DFT results

AcLaTl₂Te₂Se₂ (P2/m) / HSE06 / bulk modulus 30 GPa
CsK2OsO4 (I-4m2) / MACE-MPA-0 (machine-learned potential) / bulk modulus 31 GPa
Hf₃Zr₅Au₈In₄ (Amm2) / PBEsol / bulk modulus 143 GPa
In₄GaP₄As (Imm2) / MACE-MPA-0 (machine-learned potential) / bulk modulus 66 GPa
IrCo₁₁ (P6̄m2) / PBEsol / bulk modulus 247 GPa
La₂GeS₅ (Pbam) / SevenNet-l3i5 (machine-learned potential) / bulk modulus 76 GPa
FeCu2Pt2Pd4 (Imm2) / EAM (force field) / bulk modulus 194 GPa
Ni₆InSn (P6̄m2) / MACE-MPA-0 (machine-learned potential) / bulk modulus 158 GPa
TiIrGe (P6̄m2) / PET-MAD-S 1.6 (machine-learned potential) / bulk modulus 159 GPa
HoFe₃BC (P6₃/mmc) / PET-OMat-S (machine-learned potential) / bulk modulus 219 GPa
IrPd3Ge2Si2 (Pm) / PET-OMAD-S (machine-learned potential) / bulk modulus 160 GPa
Sc₄NiCu₂Ga (R3̄m) / PBEsol / bulk modulus 100 GPa
Rh₄CuAl₅ (P4/mmm) / SevenNet-0 (machine-learned potential) / bulk modulus 174 GPa
NbW₄S₈Se₂ (Cm) / rVV10 / bulk modulus 57 GPa
AgGaSe₂O₈ (C2/m) / r2SCAN / bulk modulus 51 GPa
Hf₂ZrIrN (Cmcm) / PBEsol / bulk modulus 198 GPa